Simulation summary

Calculations on (cyclopentadienyl)tris(dimethylamido)hafnium adsorbed on hydroxylated m-HfO<sub>2</sub>(-111) (2.3 terminal OH/nm², 2.3 bridging OH/nm²) (1.31 nm² surface unit cell, gas-phase pressure of 10 Pa) with transition-state theory on r²SCAN+rVV10 (remark: not checked against measurements) yield a log10 θ<sub>eq</sub> of the intact molecule at 250 °C, neglecting reactions of -5.2.
With transition-state theory on rev-vdW-DF2//r²SCAN+rVV10, we obtain for H2 adsorbed on TiN(111), with a full layer of O in the places of the next N, and H on one O in three, carrying the product of O-H* + MoOF4 → O-MoOF3* + HF (0.93 nm² cell, gas at 10 Pa) (remark: not checked against measurements) a log10 θ<sub>eq</sub> of the intact molecule at 250 °C, neglecting reactions of -6.7.
With transition-state theory on HSE06-D3(BJ)//r²SCAN+rVV10, we obtain for (1,3-cyclohexadiene)(methylcyclopentadienyl)iridium adsorbed on amorphous SiO<sub>2</sub> film surface with an areal OH density of 4.1/nm² (1.45 nm² surface unit cell, gas-phase pressure of 10 Pa) (remark: not checked against measurements; one patch of a glass that a learned potential made; the slab has a lower form) a log10 θ<sub>eq</sub> of the intact molecule at 250 °C, neglecting reactions of -3.6.
Calculations on MoCl5 adsorbed on a full inhibitor layer of iodoethane (bound by EtI → C2H5* + I*; 2.6 per nm²), less one molecule per cell, on pristine Mo(110) (1.54 nm² surface unit cell, gas-phase pressure of 10 Pa) with transition-state theory on optB88-vdW//r²SCAN+rVV10 (remark: not checked against measurements; the inhibitors move aside, over an unknown barrier; with estimated vibrations) yield a log10 θ<sub>eq</sub> of the intact molecule at 400 °C, neglecting reactions of 0.0.
With transition-state theory on r²SCAN+rVV10, we obtain for tris(acetylacetonato)ruthenium adsorbed on a full inhibitor layer of butanethiol (bound by BuSH → C4H9S* + ½ H2; 5.7 per nm²) on pristine Ru(0001) (1.57 nm² surface unit cell, gas-phase pressure of 10 Pa) (remark: not checked against measurements; with estimated vibrations) a log10 θ<sub>eq</sub> of the intact molecule at 250 °C, neglecting reactions of -9.2.
Calculations on ZrCl4 adsorbed on a full inhibitor layer of aniline (bound by aniline → C6H6N* + ½ H2; 2.7 per nm²), less one molecule per cell, on pristine W(110) (1.48 nm² surface unit cell, gas-phase pressure of 10 Pa) with transition-state theory on r²SCAN+rVV10 (remark: not checked against measurements; with estimated vibrations) yield a log10 θ<sub>eq</sub> of the intact molecule at 250 °C, neglecting reactions of 0.0.
Calculations on H2 adsorbed on amorphous MoO3 with 4.1 OH per nm² (a model of molybdenum's native oxide), carrying the product of Ru(dmbd)(CO)3 → Ru(dmbd)(CO)2* + CO (1.46 nm² surface unit cell, gas-phase pressure of 10 Pa) with transition-state theory on optB88-vdW//r²SCAN+rVV10 (remark: not checked against measurements; one patch of a glass that a learned potential made; the precursor's own reaction is doubtful) yield a log10 θ<sub>eq</sub> of the intact molecule at 250 °C, neglecting reactions of -11.8.
With transition-state theory on optB88-vdW//r²SCAN+rVV10, we obtain for bis(ethylcyclopentadienyl)ruthenium adsorbed on a full inhibitor layer of octylphosphonic acid (bound by OctPO3H2 → PC8H18O3* + ½ H2; 5.4 per nm²) on pristine Cu(111) (1.48 nm² surface unit cell, gas-phase pressure of 10 Pa) (remark: not checked against measurements; with estimated vibrations) a log10 θ<sub>eq</sub> of the intact molecule at 250 °C, neglecting reactions of -9.1.
Calculations on HfCl4 adsorbed on a full inhibitor layer of 3-hexyne (bound by hexyne → C6H9* + ½ H2; 3.2 per nm²) on bare cubic TaN(100), distorted (1.54 nm² surface unit cell, gas-phase pressure of 10 Pa) with transition-state theory on r²SCAN+rVV10 (remark: not checked against measurements; the ideal slab's distortion is peculiar to this cell; with estimated vibrations) yield a log10 θ<sub>eq</sub> of the intact molecule at 250 °C, neglecting reactions of -8.6.
With transition-state theory on optB88-vdW//r²SCAN+rVV10, we obtain for MoCl5 adsorbed on a full inhibitor layer of phenol (bound by phenol → C6H5O* + H*; 1.7 per nm²) on amorphous Si<sub>3</sub>N<sub>4</sub> with surface densities of 4.3 NH<sub>2</sub> and 4.3 NH per nm² (1.16 nm² surface unit cell, gas-phase pressure of 10 Pa) (remark: not checked against measurements; one patch of a glass that a learned potential made; the slab has a lower form; with estimated vibrations) a log10 θ<sub>eq</sub> of the intact molecule at 400 °C, neglecting reactions of -2.6.
With transition-state theory on HSE06-D3(BJ)//r²SCAN+rVV10, we obtain for HfCl4 adsorbed on a full inhibitor layer of aniline (bound by aniline + OH* → C6H6N* + H2O; 3.3 per nm²), less one molecule per cell, on hydroxylated hexagonal La2O3(0001), with 10.0 OH per nm² (1.20 nm² cell, gas at 10 Pa) (remark: not checked against measurements; the slab has a lower form; the surface has many forms, and lower ones may exist; with estimated vibrations) a log10 θ<sub>eq</sub> of the intact molecule at 250 °C, neglecting reactions of 0.0.